formula & space group & system & functional & remark & result \\
\hline
Ir adatom on a free-standing 1H-WS2 monolayer with a nearest-neighbour S divacancy in the top layer & - & where it lands from below & r²SCAN+rVV10 & this method missed its lab check & height relative to the layer mid-plane (negative below) -2.66 Å \\
gaseous Ta(CH3)3Cl2 & - & - & PBE0-D3(BJ) & - & Ta-C coordination bond length, from central Ta to ligand C 2.135 Å; Ta-Cl coordination bond length, from central Ta to ligand Cl 2.318 Å; partial charge on the central Ta from intrinsic atomic orbitals 1.48 e; QTAIM charge on the central Ta atom 2.44 e \\
amorphous oxide of In and Zn in the atomic ratio 1:2 & - & O vacancy (charge +1; the missing O was bonded to 2 In and 2 Zn; nearest metals In at 2.0 Å, Zn at 2.3 Å, Zn at 2.5 Å, In at 2.7 Å and Zn at 3.2 Å) & LAK on r²SCAN geometries & not checked against measurements; a learned potential made the glass; it may ionize in a larger cell; this form is never the stable one in HSE06 & root-mean-square width of the entire electron spin resonance spectrum arising from indium, gallium and hydrogen hyperfine interactions 199.4 mT; RMS field spread σB of the whole In, Ga and H EPR hyperfine pattern about its center of gravity (largest single-nucleus contribution excluded) 9.3 mT; spin-density participation ratio normalised to a cell of about 160 atoms 0.068 \\
low-cristobalite SiO2(101) with 4.9 single silanol groups per square nanometre & - & reaction O-Si(nPr)Cl2* + H2O → O-Si(nPr)Cl(OH)* + HCl (co-reactant's ligand exchange; following O-H* + Si(nPr)Cl3 → O-Si(nPr)Cl2* + HCl; the grafted Si is bonded to one O of the surface), 1.63 nm² cell & transition-state theory on RPBE//r²SCAN+rVV10 & r2SCAN+rVV10 missed its lab check on barriers & log₁₀ of the rate of crossing the barrier from the gas, per free site, in s⁻¹, at p = 1 Torr and T = 100 °C -6.5; log₁₀ of the rate of crossing the barrier from the gas, per free site, in s⁻¹, at p = 1 Torr and T = 200 °C -4.8; log₁₀ of the rate of crossing the barrier from the gas, per free site, in s⁻¹, at p = 1 Torr and T = 300 °C -3.7; log₁₀ of the rate of crossing the barrier from the gas, per free site, in s⁻¹, at p = 1 Torr and T = 400 °C -2.9 \\
Al(CH3CH(CH2)CH3)3F adsorbed on Al-terminated Al3Ta(110) & - & - & rev-vdW-DF2 & - & q_ads (Bader) -1.04 e; adsorbate-induced work function change, one adsorbate per 1.86 nm² 0.25 eV; ω_max of the adsorbate (harmonic) 3001 cm⁻¹ \\
bare (010) surface of NiSi (space group Pnma, b < a and b < c) & - & Si atom (bonded to 3 H and N, and to 2 Ni of the surface) of intact adsorbed trisilylamine, coverage 0.89 per nm² & PBEsol ΔSCF on r²SCAN+rVV10 geometries & not checked against measurements; the thin slab distorts; the surface is metastable, as it has a lower form; partly dissociated, with a bond stretched by over 18%; at best metastable, as a reacted form is lower & Si 2p3/2 binding energy plus the adsorbate-free surface's work function, minus the 2p3/2 binding energy of Si bonded to 3 H and N in gaseous SiH3(NSi2H6) -1.30 eV \\
clean copper (111) surface & - & reaction Ru(dmbd)(CO)3 → Ru(dmbd)(CO)2* + CO* (Ru(dmbd)(CO)3 = tricarbonyl(2,3-dimethylbutadiene)ruthenium) at a full inhibitor layer of acetic acid (bound by AcOH → C2H3O2* + ½ H2; 6.7 per nm²), less one molecule per cell,, 1.48 nm² cell & rev-vdW-DF2//r²SCAN+rVV10 & not checked against measurements; a higher saddle may lie on the way; a surface atom is drawn up, over an unknown barrier; an unconfirmed saddle & energy of the transition state with respect to the separated reactants 1.89 eV; activation barrier relative to the adsorbed state 2.38 eV \\
gas-phase dissociation MoO(NMe2)2⁻ → MoO(NMe2)⁻ + NMe2 & - & - & ωB97M-V//ωB97X-D3(BJ) & not checked against measurements & ΔE of dissociation at 0 K 3.17 eV \\
Ru & Fm-3m & in tension along [100], other stresses relaxed & RPBE & not checked against measurements; in r2SCAN an instability sets in before the peak & engineering strain corresponding to the ideal tensile strength 22.5 % \\
2H-WSe2 & - & Au-on-W substitution & G₀W₀@r²SCAN + r²SCAN+rVV10 relaxation energies & spin-orbit coupling matters here, and is left out; less sure for a partly filled d or f shell; not converged with the cell's size; not checked against measurements & (+/0) level relative to the valence band maximum 0.22 eV \\
Pt2CuAl & P4/mmm & r2SCAN structure & r²SCAN+SOC & - & specific Sharvin conductance, (001) plane 0.413 ×10¹⁵ S/m²; specific Sharvin conductance, (100) plane 0.328 ×10¹⁵ S/m²; specific Sharvin conductance, (110) plane 0.315 ×10¹⁵ S/m²; specific Sharvin conductance, (101) plane 0.394 ×10¹⁵ S/m²; specific Sharvin conductance, (111) plane 0.366 ×10¹⁵ S/m² \\
a-Al2O3 with OH coverage of 7.2 nm⁻² & - & O atom (bonded to W) of intact adsorbed WOCl4, coverage 0.90 per nm² & r²SCAN ΔSCF on r²SCAN+rVV10 geometries & not checked against measurements; one small patch, and a learned potential made the glass; the surface is metastable, as it has a lower form; a bond of the surface opens & initial-state contribution to the oxygen 1s chemical shift from oxygen bonded to tungsten in WOCl4 vapour -1.27 eV \\
substrate-free HfO2 film 5 cation layers thick, cut parallel to the (-111) plane of the monoclinic P21/c crystal & - & with 1 NH3 taken up on each face per 44 Å² cell & one-shot HSE06 on r²SCAN+rVV10 orbitals and geometries & not checked against measurements; sensitive to the arrangement of H; the k-mesh can miss a band edge & two-surface average ionization energy (IE) 6.22 eV; electron affinity referenced to the mean vacuum level of the two surfaces 0.69 eV; calculated band gap (counting any surface states) 5.52 eV \\
Si & - & interstitial Ru, charge +1, spin 1/2, about D2d symmetry, nucleus: Si with 4 Si at 2.35 to 2.37 Å, 4.51 Å from the atom with the most spin, mean of 8 alike & HSE06 & the isotropic part lacks core polarization & ²⁹Si A-tensor principal component of least magnitude -4.18 MHz; middle principal silicon-29 HFC value by magnitude -4.52 MHz; ²⁹Si principal hyperfine coupling constant of largest magnitude -5.28 MHz \\
clean C54-TiSi2(001) & - & reaction C4H10O3P* → C4H9* + HO3P* at a full inhibitor layer of butylphosphonic acid (bound by BuPO3H2 → PC4H10O3* + H*; 3.8 per nm²), 1.57 nm² cell & transition-state theory on rev-vdW-DF2//r²SCAN+rVV10 & r2SCAN+rVV10 missed its lab check on layers' densities and losses; faster ways of decomposing weren't searched; the product can fall back, so it assumes a further step that takes 1 s; the products may lie far above their lowest places; the slab has a lower form; with estimated vibrations & log10 of the net turnover frequency in s⁻¹ at 150 °C, neglecting competing reactions -24.7; log10 of the net turnover frequency in s⁻¹ at 250 °C, neglecting competing reactions -20.0; log10 of the net turnover frequency in s⁻¹ at 350 °C, neglecting competing reactions -16.8; log10 of the net turnover frequency in s⁻¹ at 450 °C, neglecting competing reactions -14.4 \\
the reaction Al(CH3)ClF* → Al(CH3)Cl* + F* on Al-terminated RuAl(100) & - & - & optB88-vdW//rev-vdW-DF2 & the same calculation in rev-vdW-DF2 missed its lab check & reaction barrier measured from the adsorbed reactant 0.97 eV; TS energy vs. gas-phase reactant -1.41 eV \\
dissociative electron capture by gaseous C2F5CH2OH to give CF3CF2CH2O + H⁻ & - & parent molecule: 2,2,3,3,3-pentafluoro-1-propanol & B2GP-PLYP-D3(BJ)//ωB97X-D3(BJ) & not checked against measurements & thermodynamic threshold (T = 0 K) 3.94 eV \\
surface reaction SiCl3_ads → SiCl2_ads + Cl_ads on single-crystal Mo(321) & - & - & optB88-vdW//rev-vdW-DF2 & the same calculation in rev-vdW-DF2 missed its lab check; a reactant or product has no intact minimum; further bonds break past the saddle & reaction barrier measured from the adsorbed reactant 0.07 eV \\
LuNiSi2 & Cmcm & r2SCAN structure, axes a < c < b & HSE06 + Boltzmann transport with a constant mean free path & not checked against measurements & transverse ordinary magnetoresistance Δρ/ρ0 (three-axis mean, B × mean free path = 100 T·nm) 1.7 %; transverse ordinary magnetoresistance Δρ/ρ0 (three-axis mean, B × mean free path = 1000 T·nm) 42 %; orbital contribution to the longitudinal magnetoresistance at Bλ = 100 T nm, averaged over x, y and z 0.75 %; orbital contribution to the longitudinal magnetoresistance at Bλ = 1000 T nm, averaged over x, y and z 15 % \\
a Si dangling bond (backed by two Si and one Ge) near the interface of HfO2/SiO2 on Si0.5Ge0.5(001) strained to Si & - & 0.6 Å into the Si0.5Ge0.5 from interface 4, the lower (001) face of Si0.5Ge0.5 against SiO2, total charge 0, reaction: Si• + H2 → Si-H + H & r²SCAN+rVV10 & one path at one site in one model; the released atom ends up bonded, not free; the products have a lower arrangement; the same calculation in HSE06 missed its lab check & reverse barrier 0.76 eV; ΔE = E_final − E_initial 0.23 eV \\
amorphous InGaZnO4 cooled from the melt at 3 K/ps & - & O atom (neighbours Ga at 1.88 Å (which has 4 O), Ga at 1.90 Å (4 O), In at 2.24 Å (5 O), Zn at 2.45 Å (5 O)), defect-free, quenched sample 1, 1 eV broadening, energy scale calibrated to ZnO's measured peak & r²SCAN with a full core hole & such values missed their lab check; a learned potential made the glass & oxygen K-edge XAS onset (0.25 Mb cross-section threshold) 532.43 eV; O K-edge absorption centroid position in the 528–548 eV window 538.61 eV; E_peak (O K-edge XAS, peak 1 of 2) 534.0 eV; E_peak (O K-edge XAS, 2nd of 2 peaks) 542.6 eV \\
gaseous Hf(EtCp)(NMe2)3 & - & name: tris(dimethylamido)(ethylcyclopentadienyl)hafnium & ωB97X-D3(BJ) & - & θ_min(N–Hf–N) 102 degrees; max. bond angle N-Hf-N 105 degrees \\
(2×1)-reconstructed Ge(100) surface with each dimer atom capped by a single H & - & etch step (*Ge)2GeF2 + HCl(g) → (*Ge)GeClF2 + *GeH (HCl breaking the Ge-Ge back bond; once the site has reacted with 1 HF), 1.28 nm² cell & transition-state theory on rev-vdW-DF2//r²SCAN+rVV10 & r2SCAN+rVV10 missed its lab check on barriers & base-10 logarithm of the reaction rate in s⁻¹ per unoccupied site, starting from the gaseous reactant at 1 Torr and 25 °C -19.4; base-10 logarithm of the reaction rate in s⁻¹ per unoccupied site, starting from the gaseous reactant at 1 Torr and 250 °C -9.7; base-10 logarithm of the reaction rate in s⁻¹ per unoccupied site, starting from the gaseous reactant at 1 Torr and 600 °C -4.5; common logarithm of the rate coefficient in s⁻¹ for crossing the barrier from the adsorbed state at 25 °C -14.4; common logarithm of the rate coefficient in s⁻¹ for crossing the barrier from the adsorbed state at 250 °C -3.0; common logarithm of the rate coefficient in s⁻¹ for crossing the barrier from the adsorbed state at 600 °C 3.1 \\
O vacancy with added N near the amorphous Al2O3/amorphous In3GaZn2O8 interface & - & 6.7 Å into the amorphous In3GaZn2O8 from interface 2 & HSE06 & one site in one model; shallow levels aren't counted; includes a wider rearrangement of the stack & stable defect charge at EF − EV = 0, with EV that of a-In3GaZn2O8 4 e; stable charge state at the CBM of amorphous In3GaZn2O8 -1 e \\
substitutional nitrogen impurity (N_O) in amorphous Ga2O3 & - & at an O site originally bonded to Ga at 1.82 Å, Ga at 1.84 Å, Ga at 1.89 Å & r2SCAN & a learned potential made the glass; not checked against measurements, and a related check on crystals missed; a single hole may be bound too weakly; one site in one model & effective correlation energy U -0.24 eV \\
splitting of a free SnH2(NH2)2 molecule into neutral SnH(NH2)2 and H fragments & - & - & CCSD(T)//ωB97X-D3(BJ) & not checked against measurements & 0 K bond dissociation energy 3.09 eV \\
gas-phase formation of Zr(HCOO)Cl3 and HCl from ZrCl4 and HCOOH by protonolysis & - & - & ωB97X-D3(BJ) & - & Zr–Cl bond distance (reacting bond, first reactant) 2.31 Å; Zr–Cl Mayer bond order in the first reactant (reacting bond) 1.12; Hirshfeld partial charge on the Zr atom of the first reactant 0.63 e; length of the hydrogen–oxygen bond that reacts in the second reactant 0.97 Å; Mayer bond order of the second reactant's reacting hydrogen–oxygen bond 0.95 \\
a free-standing (001) film of 2 cation layers cut from monoclinic (P21/c) ZrO2 & - & bare & r²SCAN+rVV10 & not checked against measurements; it may have no barrier to the lower form; only metastable & bond length averaged over cation layer 1 as counted from each of the two surfaces 2.062 Å \\
aqueous cleavage of the B-N bond of B(OH)2-NHB(NH2)2 (a cluster model of boron nitride) by water & - & 3 further explicit waters, in pure water, associative path & DLPNO-CCSD(T)/CBS//B3LYP-D4 plus ωB97M-V/SMD solvation & this method missed its lab check; the change with temperature is unreliable & log10 of the per-bond transition state theory rate in s⁻¹ at 80 °C in pure H2O -3.7; log10 of the per-bond transition state theory rate in s⁻¹ at 160 °C in pure H2O -2.4 \\
Ni5Al3 & Cmmm & anti-site disordering, long-range order parameter 0.00, where 1 is ordered and 0 random & PBEsol & a cell changed shape, which a film might not allow & Fermi-level DOS per atom 0.66 states/(eV atom); excess energy per atom over the defect-free crystal 0.198 eV per atom \\
YSi & Cmcm & 0.2 at.% excess Si & PBEsol + dilute-defect thermodynamics & the same calculation in r2SCAN missed its lab check on diffusion in compounds & effective Arrhenius activation energy at 300 °C for interstitial diffusion of Y along [010], defect formation included 9.04 eV \\
reaction Mo(PH3)(g) → Mo(g) + PH3(g) & - & - & ωB97M-V//ωB97X-D3(BJ) & not checked against measurements; a species has a lower, rearranged form & 0 K bond dissociation energy 0.12 eV \\